[DFT-r2SCAN] Ta6AlSnC4 (space group P-6m2): cell volume per atom = 13.6 Å³/atom